First-principles data

Task: estimate the HSE06 result for Rb3TlCl4 (I4/mmm) (+3% biaxial strain in the (100) plane, other dimensions held).
Answer: calculated E_g (direct) 4.860 eV

Q: What does PBEsol give for ordered HgS₀.₈Se₀.₂ (I4/mmm, no. 139) (same cell size and shape as Pb₅S₄Se)?
A: The mean density of states in a window of roughly ±0.2 eV centred on E_F is 0.690 states/eV per atom.

Q: What does r2SCAN+rVV10 give for SnTaS₃Se (P3m1, no. 156) (remark: without LO-TO splitting)?
A: The highest-frequency Γ mode without LO–TO splitting is 359 cm⁻¹.

Task: estimate the MS1 result for InGa₂BAs₂P₂ (Cm, no. 8).
Answer: InGa₂BAs₄–InGa₂BP₄ mixing energy (Cm endmembers as reference) -3.199 meV per atom

Q: What does OFR2 give for TaMnPt₂ (Fmmm, no. 69)?
A: The total magnetic moment per atom is 0.75 μB per atom.

Q: What does PBEsol give for SrPtSi₃ (I4mm, no. 107)?
A: The bulk modulus K is 109 GPa.

Q: What does SevenNet-0+D3(BJ) (machine-learned potential) give for LiZrRuAs (F-43m, no. 216)?
A: The volume is 15.0 Å³/atom.

Q: What does SCAN give for NiZnGa (P4₂/mmc, no. 131)?
A: The volume is 14.5 Å³/atom.

Q: What does PBEsol+DMFT give for cubic MnZrF6 (Fm-3m) (+1% biaxial strain in the (001) plane, other dimensions held)?
A: The long-time d-shell moment in the paramagnet (maximum over sites) is 4.921 μ_B and the largest unscreened (instantaneous) d-shell local moment is 4.929 μ_B.

Q: What does optB88-vdW give for ordered Na₀.₅Li₀.₅NbS₂ (P-3m1, no. 164)?
A: The second-order elastic constant C13 is 40.07 GPa, the second-order elastic constant C33 is 144.0 GPa, the second-order elastic constant C44 is 49.86 GPa, the Poisson's ratio (Hill) is 0.227, the polycrystalline longitudinal sound velocity is 6.177 km s⁻¹ and the polycrystalline transverse sound velocity is 3.671 km s⁻¹.

Task: estimate the PET-OMat-S (machine-learned potential) result for Heusler Co2MnGa (Fm-3m) (+4.5% uniaxial strain along [111]).
Answer: volume 11.8 Å³/atom

Q: What does rev-vdW-DF2 give for Y₂RuSi (Amm2, no. 38)?
A: The mean density of states in a window of roughly ±0.2 eV centred on E_F is 0.592 states/eV per atom and the average v_F is 3.154 10⁵ m/s.